First-principles data

crystal & case & theory & remark & result \\
\hline
amorphous gallium zinc oxide with an atomic Ga:Zn ratio of 1:5 & O atom (bonded to 4 Zn; 3.43 Å from the defect) at interstitial H (charge +1; as a hydroxyl; nearest metals Zn at 2.4 Å, Zn at 2.4 Å, Zn at 2.5 Å, Zn at 2.5 Å and Zn at 2.7 Å) & DFT-r2SCAN & such values missed their lab check; a learned potential made the glass & quadrupole coupling C_Q of ¹⁷O -2.68 MHz; field-gradient asymmetry η 0.79 \\
amorphous In-Ga-Zn oxide (In:Ga:Zn = 3:2:1) & O atom (bonded to 2 In, 1 Ga and 1 Zn; 2.79 Å from the defect) at interstitial H (charge -1; as H on metal; nearest metals Zn at 1.8 Å, In at 1.8 Å, In at 2.7 Å, Zn at 3.3 Å and Zn at 3.3 Å) & DFT-r2SCAN & such values missed their lab check; a learned potential made the glass; usually not the lowest form at this charge & quadrupole coupling C_Q of ¹⁷O 1.48 MHz; field-gradient asymmetry η 0.53 \\
amorphous oxide with a metal composition of In:Ga:Zn = 2:1:2 & O atom (bonded to 2 In and 1 Zn; 3.95 Å from the defect) at interstitial H (charge -1; as a hydroxyl; nearest metals In at 2.6 Å, In at 2.7 Å, Ga at 2.7 Å, In at 2.8 Å and In at 3.0 Å) & LAK on r2SCAN geometries & such values missed their lab check; a learned potential made the glass; it may ionize in a larger cell; metals trap two of the electrons, and in HSE06 such forms are almost never as stable as charge +1; includes a lasting rearrangement of the glass & quadrupole coupling C_Q of ¹⁷O 4.41 MHz \\
amorphous-phase Ga₂O₃ & O atom (bonded to 3 Ga; 3.61 Å from the defect) at interstitial H (charge +1; as a hydroxyl; nearest metals Ga at 2.4 Å, Ga at 2.7 Å, Ga at 3.1 Å, Ga at 3.3 Å and Ga at 3.3 Å) & LAK on r2SCAN geometries & such values missed their lab check; a learned potential made the glass & quadrupole coupling C_Q of ¹⁷O 5.89 MHz \\
amorphous-phase InGaZnO₄ & O atom (bonded to 1 In, 1 Ga and 1 Zn; 2.72 Å from the defect) at an O vacancy with one H 2.2 Å away (charge -1; as H on metal; the missing O was bonded to 1 Ga and 2 Zn; the metals nearest to the vacant site are Zn at 1.6 Å, Ga at 1.7 Å, Zn at 1.7 Å, Zn at 2.7 Å and Zn at 3.3 Å) & LAK on r2SCAN geometries & such values missed their lab check; a learned potential made the glass; it may ionize in a larger cell; metals trap two of the electrons, and in HSE06 such forms are almost never as stable as charge +1 & quadrupole coupling C_Q of ¹⁷O 4.10 MHz \\
amorphous indium zinc oxide with an atomic In:Zn ratio of 1:2 & O atom (bonded to 2 In and 2 Zn at 1.89 to 2.30 Å), quenched structure 7, no defects & DFT-r2SCAN & such values missed their lab check; a learned potential made the glass & quadrupole coupling C_Q of ¹⁷O -2.08 MHz; field-gradient asymmetry η 0.13 \\
amorphous indium gallium oxide with an atomic In:Ga ratio of 3:1 & O atom (bonded to 4 In; to 3 In without the defect; 2.54 Å from the defect) at interstitial H (charge -1; as H on metal; nearest metals In at 1.8 Å, In at 2.0 Å, Ga at 2.9 Å, In at 3.1 Å and In at 3.3 Å) & HSE06 on r2SCAN geometries & such values missed their lab check; a learned potential made the glass; usually not the lowest form at this charge; the sign means little, as η is near 1 & quadrupole coupling C_Q of ¹⁷O -1.09 MHz \\
amorphous oxide with a metal composition of In:Ga:Zn = 3:1:1 & O atom (bonded to 3 In and 1 Zn; 2.77 Å from the defect) at interstitial H (charge -1; as H on metal; nearest metals Zn at 1.9 Å, In at 1.9 Å, In at 2.1 Å, In at 3.1 Å and In at 3.2 Å) & LAK on r2SCAN geometries & such values missed their lab check; a learned potential made the glass; usually not the lowest form at this charge; includes a lasting rearrangement of the glass & quadrupole coupling C_Q of ¹⁷O 2.46 MHz \\
amorphous gallium zinc oxide with an atomic Ga:Zn ratio of 2:1 & O atom (bonded to 2 Ga and 1 Zn; 2.94 Å from the defect) at an O vacancy (charge +2; the missing O was bonded to 2 Ga and 2 Zn; nearest metals Ga at 2.2 Å, Zn at 2.4 Å, Ga at 2.4 Å, Zn at 2.7 Å and Zn at 2.8 Å) & LAK on r2SCAN geometries & such values missed their lab check; a learned potential made the glass & quadrupole coupling C_Q of ¹⁷O -5.31 MHz \\
amorphous oxide with a metal composition of In:Ga:Zn = 3:1:2 & O atom (bonded to 2 In and 1 Ga; 2.61 Å from the defect) at an O vacancy (charge 0; the missing O was bonded to 3 In and 1 Ga; nearest metals In at 1.9 Å, In at 2.1 Å, In at 2.3 Å, Ga at 2.9 Å and Zn at 3.3 Å) & HSE06 on r2SCAN geometries & such values missed their lab check; a learned potential made the glass & quadrupole coupling C_Q of ¹⁷O 4.64 MHz \\
amorphous oxide with a metal composition of In:Ga:Zn = 1:3:2 & O atom (bonded to 1 In, 2 Ga and 1 Zn; to 1 In and 2 Ga without the defect; 3.30 Å from the defect) at an O vacancy (charge +2; the missing O was bonded to 1 In and 2 Ga; nearest metals Ga at 2.4 Å, In at 2.5 Å, Ga at 2.5 Å, Zn at 2.9 Å and Zn at 3.3 Å) & HSE06 on r2SCAN geometries & such values missed their lab check; a learned potential made the glass & quadrupole coupling C_Q of ¹⁷O -3.07 MHz \\
amorphous oxide with a metal composition of In:Ga:Zn = 2:3:1 & O atom (bonded to 4 In; 3.87 Å from the defect) at an O vacancy (charge +2; the missing O was bonded to 2 In, 1 Ga and 1 Zn; nearest metals In at 2.0 Å, Zn at 2.0 Å, In at 2.4 Å, Ga at 2.6 Å and Ga at 3.6 Å) & DFT-r2SCAN & such values missed their lab check; a learned potential made the glass; the sign means little, as η is near 1 & quadrupole coupling C_Q of ¹⁷O -1.82 MHz; field-gradient asymmetry η 0.95 \\
amorphous indium gallium oxide with an atomic In:Ga ratio of 1:2 & O atom (bonded to 1 In and 2 Ga; 2.99 Å from the defect) at interstitial H (charge -1; as H on metal; nearest metals Ga at 1.5 Å, Ga at 2.8 Å, Ga at 3.0 Å, Ga at 3.3 Å and In at 3.4 Å) & HSE06 on r2SCAN geometries & such values missed their lab check; a learned potential made the glass; usually not the lowest form at this charge & quadrupole coupling C_Q of ¹⁷O 5.90 MHz \\
amorphous In-Ga-Zn oxide (In:Ga:Zn = 1:3:6) & O atom (bonded to 1 In and 2 Ga; 3.08 Å from the defect) at an O vacancy (charge +2; the missing O was bonded to 2 Ga and 1 Zn; nearest metals Ga at 1.8 Å, Zn at 1.9 Å, Ga at 2.7 Å, In at 3.1 Å and Zn at 3.1 Å) & HSE06 on r2SCAN geometries & such values missed their lab check; a learned potential made the glass & quadrupole coupling C_Q of ¹⁷O 3.77 MHz \\
amorphous indium zinc oxide with an atomic In:Zn ratio of 2:1 & O atom (bonded to 2 In and 2 Zn at 1.89 to 2.18 Å), quenched structure 5, no defects & HSE06 on r2SCAN geometries & such values missed their lab check; a learned potential made the glass; the sign means little, as η is near 1 & quadrupole coupling C_Q of ¹⁷O 1.88 MHz \\
amorphous Ga-Zn oxide (Ga:Zn = 1:1) & O atom (bonded to 1 Ga and 3 Zn at 1.94 to 2.15 Å), defect-free, quenched sample 8 & HSE06 on r2SCAN geometries & such values missed their lab check; a learned potential made the glass & quadrupole coupling C_Q of ¹⁷O 2.47 MHz \\
amorphous oxide with a metal composition of In:Ga:Zn = 2:1:1 & O atom (bonded to 1 Ga and 2 Zn; 3.41 Å from the defect) at interstitial H (charge +1; as a hydroxyl; nearest metals Zn at 2.6 Å, In at 2.7 Å, In at 3.0 Å, In at 3.0 Å and In at 3.0 Å) & LAK on r2SCAN geometries & such values missed their lab check; a learned potential made the glass; includes a lasting rearrangement of the glass & quadrupole coupling C_Q of ¹⁷O 4.93 MHz \\
amorphous oxide with a metal composition of In:Ga:Zn = 1:4:1 & O atom (neighbours Ga at 1.82 Å (which has 4 O), Ga at 1.87 Å (5 O), Ga at 2.03 Å (5 O); 2.81 Å from the defect) at an O vacancy (charge 0; the missing O was bonded to 1 In and 2 Ga; nearest metals Ga at 1.8 Å, In at 1.8 Å, Ga at 2.6 Å, Ga at 3.3 Å and Ga at 3.3 Å) & DFT-r2SCAN & such values missed their lab check; a learned potential made the glass & quadrupole coupling C_Q of ¹⁷O 4.99 MHz; field-gradient asymmetry η 0.53 \\
amorphous Ga-Zn oxide (Ga:Zn = 1:2) & O atom (bonded to 1 Ga and 3 Zn at 1.93 to 2.06 Å), defect-free, quenched sample 4 & HSE06 on r2SCAN geometries & such values missed their lab check; a learned potential made the glass & quadrupole coupling C_Q of ¹⁷O -2.01 MHz \\
amorphous oxide with a metal composition of In:Ga:Zn = 10:1:1 & O atom (bonded to 1 In and 2 Ga; 2.76 Å from the defect) at an O vacancy holding one H (charge +1; as H on metal; the missing O was bonded to 2 Ga and 1 Zn; nearest metals Ga at 1.8 Å, Zn at 1.9 Å, Ga at 2.8 Å, Ga at 3.2 Å and In at 3.5 Å) & HSE06 on r2SCAN geometries & such values missed their lab check; a learned potential made the glass & quadrupole coupling C_Q of ¹⁷O 6.63 MHz \\
amorphous In-Ga oxide (In:Ga = 2:1) & O atom (bonded to 3 In and 1 Ga; 3.22 Å from the defect) at an O vacancy (charge 0; the missing O was bonded to 2 In and 2 Ga; nearest metals In at 1.8 Å, Ga at 1.8 Å, In at 2.1 Å, Ga at 2.3 Å and Ga at 3.7 Å) & HSE06 on r2SCAN geometries & such values missed their lab check; a learned potential made the glass & quadrupole coupling C_Q of ¹⁷O 2.31 MHz \\
amorphous indium zinc oxide with an atomic In:Zn ratio of 1:3 & O atom (bonded to 4 Zn at 1.96 to 2.05 Å), quenched structure 5, no defects & DFT-r2SCAN & such values missed their lab check; a learned potential made the glass & quadrupole coupling C_Q of ¹⁷O -1.50 MHz; field-gradient asymmetry η 0.79 \\
amorphous oxide with a metal composition of In:Ga:Zn = 2:1:3 & O atom (bonded to 2 In and 2 Zn; 2.60 Å from the defect) at an O vacancy holding one H (charge -1; as H on metal; the missing O was bonded to 1 In and 3 Zn; nearest metals In at 1.6 Å, Zn at 2.0 Å, Zn at 2.0 Å, Zn at 2.2 Å and Zn at 3.1 Å) & HSE06 on r2SCAN geometries & such values missed their lab check; a learned potential made the glass; it may ionize in a larger cell; metals trap two of the electrons, and in HSE06 such forms are almost never as stable as charge +1 & quadrupole coupling C_Q of ¹⁷O 2.68 MHz \\
amorphous-phase In₂O₃ & O atom (bonded to 4 In at 2.10 to 2.30 Å) (the lower in coupling of 2 such), quenched structure 5, no defects & HSE06 on r2SCAN geometries & such values missed their lab check; a learned potential made the glass; the sign means little, as η is near 1 & quadrupole coupling C_Q of ¹⁷O -2.17 MHz \\
amorphous indium gallium oxide with an atomic In:Ga ratio of 1:5 & O atom (bonded to 1 In and 2 Ga; 2.39 Å from the defect) at interstitial H (charge -1; as a hydroxyl; nearest metals Ga at 2.6 Å, Ga at 2.6 Å, Ga at 2.7 Å, Ga at 2.8 Å and Ga at 3.0 Å) & HSE06 on r2SCAN geometries & such values missed their lab check; a learned potential made the glass; metals trap two of the electrons, and in HSE06 such forms are almost never as stable as charge +1; includes a lasting rearrangement of the glass & quadrupole coupling C_Q of ¹⁷O 6.01 MHz \\
amorphous oxide with a metal composition of In:Ga:Zn = 5:1:3 & O atom (bonded to 2 In and 1 Zn at 1.92 to 2.10 Å), quenched structure 6, no defects & DFT-r2SCAN & such values missed their lab check; a learned potential made the glass & quadrupole coupling C_Q of ¹⁷O 3.97 MHz; field-gradient asymmetry η 0.33 \\
amorphous oxide with a metal composition of In:Ga:Zn = 1:1:2 & O atom (bonded to 1 In and 2 Ga; 3.55 Å from the defect) at interstitial H (charge -1; as a hydroxyl; nearest metals Zn at 2.4 Å, Zn at 2.5 Å, Zn at 2.5 Å, Ga at 2.5 Å and Zn at 2.9 Å) & LAK on r2SCAN geometries & such values missed their lab check; a learned potential made the glass; it may ionize in a larger cell; metals trap two of the electrons, and in HSE06 such forms are almost never as stable as charge +1 & quadrupole coupling C_Q of ¹⁷O 4.84 MHz \\
amorphous In-Ga-Zn oxide (In:Ga:Zn = 5:1:6) & O atom (bonded to 3 In at 2.01 to 2.07 Å), defect-free, quenched sample 5 & HSE06 on r2SCAN geometries & such values missed their lab check; a learned potential made the glass & quadrupole coupling C_Q of ¹⁷O 5.55 MHz \\
amorphous indium zinc oxide with an atomic In:Zn ratio of 1:5 & O atom (neighbours Zn at 1.94 Å (which has 4 O), Zn at 1.98 Å (4 O), Zn at 2.02 Å (3 O), Zn at 2.07 Å (4 O); 2.95 Å from the defect) at an O vacancy holding one H (charge +1; as H on metal; the missing O was bonded to 1 In and 3 Zn; nearest metals Zn at 2.0 Å, Zn at 2.2 Å, In at 2.6 Å, Zn at 2.7 Å and Zn at 3.2 Å) & HSE06 on r2SCAN geometries & such values missed their lab check; a learned potential made the glass & quadrupole coupling C_Q of ¹⁷O -1.71 MHz; field-gradient asymmetry η 0.31 \\
amorphous gallium zinc oxide with an atomic Ga:Zn ratio of 5:1 & O atom (bonded to 2 Ga and 1 Zn; 3.65 Å from the defect) at interstitial H (charge -1; as H on metal; nearest metals Zn at 1.7 Å, Ga at 1.7 Å, Ga at 2.6 Å, Ga at 2.6 Å and Ga at 3.3 Å) & DFT-r2SCAN & such values missed their lab check; a learned potential made the glass; usually not the lowest form at this charge & quadrupole coupling C_Q of ¹⁷O 5.10 MHz; field-gradient asymmetry η 0.54 \\
amorphous In-Zn oxide (In:Zn = 5:1) & O atom (bonded to 4 In; 3.37 Å from the defect) at an O vacancy holding two H (charge +2; as one H on metal and a hydroxyl; the missing O was bonded to 2 In and 1 Zn; nearest metals Zn at 1.9 Å, In at 2.3 Å, In at 2.5 Å, Zn at 2.7 Å and In at 3.4 Å) & HSE06 on r2SCAN geometries & such values missed their lab check; a learned potential made the glass & quadrupole coupling C_Q of ¹⁷O -3.88 MHz \\
amorphous oxide with a metal composition of In:Ga:Zn = 4:1:1 & O atom (of a hydroxyl; neighbours Zn at 2.06 Å (which has 4 O), Zn at 2.15 Å (4 O), In at 2.25 Å (6 O); H at 0.973 Å; 0.97 Å from the defect) at interstitial H (charge +1; as a hydroxyl; nearest metals Zn at 2.4 Å, Zn at 2.5 Å, In at 2.6 Å, Ga at 2.6 Å and Ga at 2.8 Å) & LAK on r2SCAN geometries & such values missed their lab check; a learned potential made the glass & quadrupole coupling C_Q of ¹⁷O -5.99 MHz; field-gradient asymmetry η 0.11 \\